First-principles data

MgSe in #109 by a fit to the RPA's screening (on r2SCAN's bands) => inverse range of the screening 1.04 Å⁻¹
AlPO₄ in #82 by a fit to the RPA's screening (on r2SCAN's bands) => inverse range of the screening 1.33 Å⁻¹
MgGeO₃ in #167 by a fit to the RPA's screening (on r2SCAN's bands) => inverse range of the screening 1.42 Å⁻¹